| compound | symmetry | case | functional | result |
|---|---|---|---|---|
| NbAuSe2 | P63/mmc, #194 | - | PET-OMAD-S (machine-learned potential) | incompressibility 92 GPa |
| YTe2 | - | (100) slab, thickness of about 11 Å, with substitution of the outermost Te by Se | HSEsol | work function Φ 6.04 eV |